When Cr1 Ir1 Ti1 Zn1 (F-43m) (++−− spin pattern) is calculated with OFR2, the largest spin moment on one atom is 2.729 μB and the energy relative to the parallel start is 189.5 meV per Cr atom.